DFT results

WNi<sub>9</sub>Sb<sub>2</sub> in #123 by r2SCAN => Bader volume averaged over W sites 13.5 Å^3, Bader volume averaged over Ni sites 11.2 Å^3, Bader volume averaged over Sb sites 16.6 Å^3
NbMnNi<sub>6</sub> in #123 by r2SCAN => Bader volume averaged over Nb sites 12.0 Å^3, Bader volume averaged over Mn sites 10.3 Å^3, Bader volume averaged over Ni sites 11.8 Å^3
La<sub>2</sub>In<sub>5</sub>Bi<sub>5</sub> in #12 by r²SCAN+rVV10 => Bader volume averaged over La sites 24.8 Å^3, Bader volume averaged over In sites 27.1 Å^3, Bader volume averaged over Bi sites 35.9 Å^3
Na<sub>2</sub>USiO<sub>6</sub> in #142 by r2SCAN => Bader volume averaged over Na sites 9.3 Å^3, Bader volume averaged over U sites 14.4 Å^3, Bader volume averaged over Si sites 2.9 Å^3, Bader volume averaged over O sites 17.2 Å^3
CoSb3 in Im-3 by r2SCAN => Bader volume averaged over Co sites 13.7 Å^3, Bader volume averaged over Sb sites 26.3 Å^3
Hg2UF6 in P-31m by r²SCAN+rVV10 => Bader volume averaged over Hg sites 26.9 Å^3, Bader volume averaged over U sites 15.1 Å^3, Bader volume averaged over F sites 14.2 Å^3
Cs<sub>3</sub>Ac<sub>3</sub>ThSe<sub>8</sub> in #166 by r²SCAN+rVV10 => Bader volume averaged over Cs sites 40.0 Å^3, Bader volume averaged over Ac sites 26.4 Å^3, Bader volume averaged over Th sites 22.4 Å^3, Bader volume averaged over Se sites 42.6 Å^3
Y<sub>3</sub>Ni<sub>8</sub>Zn in #160 by r2SCAN => Bader volume averaged over Y sites 14.0 Å^3, Bader volume averaged over Ni sites 14.3 Å^3, Bader volume averaged over Zn sites 14.7 Å^3
Sb<sub>3</sub>O<sub>2</sub>S<sub>2</sub> in #12 by r²SCAN+rVV10 => Bader volume averaged over Sb sites 21.1 Å^3, Bader volume averaged over O sites 12.7 Å^3, Bader volume averaged over S sites 26.9 Å^3
La<sub>2</sub>RhAg<sub>2</sub> in #12 by r2SCAN => Bader volume averaged over La sites 23.9 Å^3, Bader volume averaged over Rh sites 23.5 Å^3, Bader volume averaged over Ag sites 26.4 Å^3
Hf<sub>5</sub>Si<sub>4</sub> in #92 by r2SCAN => Bader volume averaged over Hf sites 14.8 Å^3, Bader volume averaged over Si sites 21.2 Å^3
LaHfN<sub>2</sub> in #166 by r2SCAN => Bader volume averaged over La sites 19.0 Å^3, Bader volume averaged over Hf sites 11.1 Å^3, Bader volume averaged over N sites 13.6 Å^3
Ba<sub>2</sub>Mn<sub>2</sub>TiSi<sub>2</sub>O<sub>9</sub>(PO<sub>4</sub>) in #2 by r²SCAN+U => Bader volume averaged over Ba sites 23.4 Å^3, Bader volume averaged over Mn sites 10.0 Å^3, Bader volume averaged over Ti sites 7.6 Å^3, Bader volume averaged over Si sites 2.8 Å^3, Bader volume averaged over P sites 2.8 Å^3, Bader volume averaged over O sites 15.1 Å^3
Sc<sub>2</sub>AuZn<sub>3</sub> in #69 by r2SCAN => Bader volume averaged over Sc sites 11.6 Å^3, Bader volume averaged over Au sites 26.7 Å^3, Bader volume averaged over Zn sites 18.3 Å^3
Mg4VN4 in P-1 by r2SCAN => Bader volume averaged over Mg sites 5.5 Å^3, Bader volume averaged over V sites 8.2 Å^3, Bader volume averaged over N sites 18.4 Å^3
Hf<sub>3</sub>Cu<sub>2</sub>Zn<sub>4</sub> in #12 by r2SCAN => Bader volume averaged over Hf sites 15.1 Å^3, Bader volume averaged over Cu sites 16.5 Å^3, Bader volume averaged over Zn sites 16.5 Å^3
Ca<sub>2</sub>Rh<sub>4</sub>ZnGa<sub>3</sub> in #115 by r2SCAN => Bader volume averaged over Ca sites 13.6 Å^3, Bader volume averaged over Rh sites 22.6 Å^3, Bader volume averaged over Zn sites 14.9 Å^3, Bader volume averaged over Ga sites 15.7 Å^3
C<sub>20</sub>H<sub>18</sub>FeO in #4 by r²SCAN+rVV10 => Bader volume averaged over Fe sites 10.2 Å^3, Bader volume averaged over H sites 6.3 Å^3, Bader volume averaged over C sites 10.9 Å^3, Bader volume averaged over O sites 13.0 Å^3
Hf3PdPt2Zn2Al in Amm2 by r2SCAN => Bader volume averaged over Hf sites 13.6 Å^3, Bader volume averaged over Pd sites 23.2 Å^3, Bader volume averaged over Pt sites 26.0 Å^3, Bader volume averaged over Zn sites 14.7 Å^3, Bader volume averaged over Al sites 8.4 Å^3
CeTiGe in #139 by r2SCAN => Bader volume averaged over Ce sites 24.3 Å^3, Bader volume averaged over Ti sites 15.3 Å^3, Bader volume averaged over Ge sites 29.1 Å^3
Ca3Pd6Bi5 in Immm by r2SCAN => Bader volume averaged over Ca sites 14.8 Å^3, Bader volume averaged over Pd sites 21.3 Å^3, Bader volume averaged over Bi sites 29.5 Å^3
CsV<sub>4</sub>Se<sub>8</sub>O<sub>24</sub>Cl in #79 by r²SCAN+U => Bader volume averaged over Cs sites 43.2 Å^3, Bader volume averaged over V sites 7.1 Å^3, Bader volume averaged over Se sites 15.6 Å^3, Bader volume averaged over Cl sites 29.1 Å^3, Bader volume averaged over O sites 15.2 Å^3
Ba<sub>3</sub>OS<sub>2</sub> in #15 by r²SCAN+rVV10 => Bader volume averaged over Ba sites 28.1 Å^3, Bader volume averaged over O sites 18.3 Å^3, Bader volume averaged over S sites 39.2 Å^3
Rb<sub>2</sub>IF<sub>7</sub> in #15 by r2SCAN => Bader volume averaged over Rb sites 26.2 Å^3, Bader volume averaged over I sites 11.4 Å^3, Bader volume averaged over F sites 15.2 Å^3